First-principles data

## monolayer WSe<sub>2</sub> capped with amorphous HfO<sub>2</sub>, W atom (bonded to 5 Se at 2.49 to 2.54 Å and 1 W at 3.09 Å; 2.5 Å from the defect's centre; 3.1 Å into the monolayer WSe2 from the interface) at a Se vacancy (charge -1; spin moment 1 μB; 1.6 Å into the monolayer WSe2 from the interface) in a stack
PBEsol ΔSCF on HSE06+D3(BJ) geometries results
remark: atoms' shifts narrowly missed their lab check; one small model of the interface
W 4f ΔBE, initial-state part (with defect minus without, same atom): -0.62 eV
final-state (screening) contribution to the W 4f binding energy shift relative to the same atom in the defect-free structure: -0.04 eV